Computed values

According to DFT (r2SCAN), a Hf atom occupying an Al lattice site in α-aluminium oxide (total spin moment of 1 μB in the 0 charge state and 0 μB in the -1 charge state) (remark: one vibration describes it poorly; such barriers missed their lab check, and real ones can be far lower) has a classical barrier for electron capture at charge state 0 (configuration-coordinate diagram) of 0.58 eV.